Computed values

a-Ga-Zn-O (cation ratio Ga:Zn = 1:5), O atom (bonded to 1 Ga and 2 Zn at 1.79 to 1.95 Å), quenched structure 7, no defects by r²SCAN (remark: such values missed their lab check; a learned potential made the glass; the sign means little, as η is near 1) => quadrupole coupling C_Q of ¹⁷O -3.75 MHz, field-gradient asymmetry η 0.90
Ia-3 phase of In2O3 in which bismuth substitutes for 6.25% of the indium atoms (1.9×10²¹ dopants per cm³), dopants: neutral and periodic, site neighbors: 6 O, lattice: undoped r2SCAN, site symmetry: -3, SOC: off by LAK on r2SCAN geometries (remark: not checked against measurements; another form is close in energy, and other methods may prefer it; the conduction band edge is ill-defined) => shift on doping of the lowest level into which the conduction band edge splits -1.377 eV, spectral weight of the lowest level into which the conduction band edge splits 44 %, shift on doping of the second-lowest level into which the conduction band edge splits 0.791 eV, spectral weight of the second-lowest level into which the conduction band edge splits 53 %
6-atom Pd cluster on TiN(111) terminated by a complete F layer at the positions of the next N layer, lowest total energy among the structures sampled, no cluster-surface reaction by r2SCAN+rVV10 (remark: this method missed its lab check; rests on an intact structure that is metastable against reacting with the surface; an idealized termination) => binding energy per atom against isolated adatoms (positive if bound) 1.24 eV, energy to detach one atom as an isolated adatom 1.87 eV, binding energy per atom against free atoms (positive if bound) 2.34 eV, energy to split into adsorbed clusters of 4 and 2 atoms 3.55 eV, energy to split into adsorbed clusters of 3 and 3 atoms 3.76 eV
clean GaAs(110) surface, reaction NH2N(CH3)2(g) → NH2* + N(CH3)2* (dissociative adsorption; NH2 goes to the As atom and N(CH3)2 to the Ga atom) at two bonded surface atoms (bare Ga and bare As), cell cross-section 1.35 nm² parallel to the surface by HSE06-D3(BJ)//r2SCAN+rVV10 (remark: not checked against measurements) => adsorption energy before reaction (negative if bound) -1.51 eV, reaction energy (from the separated reactants to the product) -1.24 eV
Ge_Ga defect near the interface between amorphous Al2O3 and the amorphous InGa3Zn2O8 beneath it, site in the amorphous InGa3Zn2O8 film, 0.6 Å off interface 1, CN = 4 (O) by HSE06 (remark: one site in one model; one charge is only metastable; the glass itself may hold the carrier; this method missed its lab check; includes rebonding) => vertical level above valence band of amorphous InGa3Zn2O8 (charge -1 to 0) 1.01 eV, relaxation energy after the vertical transition (charge -1 to 0) 1.86 eV, mass-weighted displacement ΔQ between the charge states (0/-1) 10.3 amu^½ Å
clean (100) surface of nickel, etch step CH3F(g) → CH3 (on 2 Ni) + F (on 2 Ni) (CH3F breaking its C-F bond), simulation cell with a 0.96 nm² cross-section parallel to the surface by rev-vdW-DF2//r2SCAN+rVV10 (remark: not checked against measurements) => adsorption energy before reaction (negative if bound) -0.19 eV, reaction energy (from the separated reactants to the product) -1.24 eV
amorphous In-Ga-Zn oxide (In:Ga:Zn = 1:1:2), Zn atom (bonded to 4 O; 3.42 Å from the defect) at interstitial H (charge +1; as a hydroxyl; nearest metals Zn at 2.4 Å, Zn at 2.4 Å, Zn at 2.5 Å, In at 2.7 Å and Zn at 2.8 Å) by HSE06 on r2SCAN geometries (remark: such values missed their lab check; a learned potential made the glass; includes a lasting rearrangement of the glass) => quadrupole coupling C_Q of ⁶⁷Zn -16.3 MHz
single quintuple layer of AlGaSe3 in the α-In2Se3 type with Se-Al-Se-Ga-Se atomic sheets from the bottom, relaxed starting from the polar arrangement, bottom metal 4-fold, top metal 6-fold coordinated by HSE06 on r2SCAN+rVV10 geometries (remark: not checked against measurements; another form is lower than the polar one) => theoretical band gap 1.86 eV
N vacancy near the interface of pseudomorphic Al0.5Ga0.5N on GaN(0001), 3.6 Å deep in GaN from interface 2, the N-polar (000-1) face of GaN in contact with Al0.5Ga0.5N, 4-fold Ga coordinated by TASK (remark: one site in one model; a metastable level in HSE06; the same calculation in HSE06 missed its lab check) => transition level above valence band of GaN (+3/+2) 0.06 eV
(001)-oriented polar orthorhombic Hf0.5Zr0.5O2 (space group Pca2_1) between short-circuited titanium-terminated TiN(111) electrodes, 8 cation planes thick, ordered alloy, rock-salt TiN strained to the film, abrupt single-domain model, polarization relative to cubic fluorite, 1/6 O removed per outermost cation at the top interface, polarized toward the top interface by PBEsol on r2SCAN+rVV10 geometries (remark: not checked against measurements; a band edge is near the Fermi level in r2SCAN+rVV10, so carriers may spill into the film; electrons in the film probably pin an interface's barrier; the reference film became distorted at an interface) => shift of the top interface's electron barrier from the stoichiometric interface's -0.03 eV
Al3Ir in P63/mmc, no. 194, unsupported nanowire of diameter 0.85 nm with its axis along [2-1-10], made, 16 atoms/cell, cell formula Al12Ir4 by r²SCAN (remark: this method missed its lab check on elements' work functions; partly reconstructed from the ideal cut) => work function 4.03 eV
gaseous HfOF, name: fluorooxohafnium by G0W0@ωB97X-D3(BJ)//ωB97X-D3(BJ) (remark: not checked against measurements) => binding energy of occupied level 1 (counted from the highest, with levels of like energy grouped) 8.0 eV, binding energy of occupied level 2 (counted from the highest, with levels of like energy grouped) 11.3 eV, binding energy of occupied level 3 (counted from the highest, with levels of like energy grouped) 11.4 eV, binding energy of occupied level 4 (counted from the highest, with levels of like energy grouped) 14.8 eV, binding energy of occupied level 5 (counted from the highest, with levels of like energy grouped) 15.4 eV, binding energy of occupied level 6 (counted from the highest, with levels of like energy grouped) 26.4 eV